Computed values

Compound	Case	Method	Calculated electronic band gap [eV]
α-Pt2Si	+1.6% biaxial strain in the (110) plane	WC	0.00